DFT results

compound & case & functional & remark & Si dopant formation energy with α-cristobalite as the source and m-HfO$_2$ as the sink [eV per Si] \\
\hline
a free-standing (001) film of 6 cation layers cut from polar orthorhombic (Pca21) Hf0.5Zr0.5O2 & polar axis c, Hf and Zr in alternate planes, 1×2 cell, with 2 × (OH⁻ added on the positive face and H⁺ added on the negative face), doped with 1 Si for Hf per 53 Å² cell, dopants in the middle layers & r2SCAN on r2SCAN+rVV10 geometries & not checked against measurements; the doped film is only metastable & 1.328 \\